We ran HSE03 on Ag4SSe (Amm2) and found that its theoretical smallest valence-to-conduction band gap at the same k-point is 1.259 eV. We ran WC on GaBP2 (P-4m2, #115) (under 5 GPa pressure) (remark: doubtful: the gap is so narrow that the bands may be crossed or inverted) and found that its theoretical smallest valence-to-conduction band gap at the same k-point is 0.545 eV. When Cd2ZnS2Se (P3m1, #156) (uniaxial strain ε = +3.6% along [11-20]) is calculated with HSE06@PBE, the theoretical smallest valence-to-conduction band gap at the same k-point is 1.804 eV. When Ga4P3As (Cm, #8) is calculated with HSE06@PBE, the theoretical smallest valence-to-conduction band gap at the same k-point is 1.954 eV. When Mg4Zn4S5Se3 (R3m, #160) (-3% (0001) biaxial strain) is calculated with DFT (PBEsol), the theoretical smallest valence-to-conduction band gap at the same k-point is 1.749 eV. When CaTiO3 (calcium titanium trioxide) (P4mm, #99) is calculated with DFT-LDA, the theoretical smallest valence-to-conduction band gap at the same k-point is 2.714 eV. Measurements on CaTiO3 (orthorhombic perovskite, Pnma) find a smallest direct gap of 3.5 eV (Gamma-Gamma, approximate). When YSc3InN5 (yttrium scandium indium nitride) (I4mm, #107) is calculated with AM05 (remark: doubtful: the gap is so narrow that the bands may be crossed or inverted), the theoretical smallest valence-to-conduction band gap at the same k-point is 0.086 eV. When P2O3 (phosphorus(III) oxide) (Pccn, #56) is calculated with DFT (PBE), the theoretical smallest valence-to-conduction band gap at the same k-point is 2.309 eV.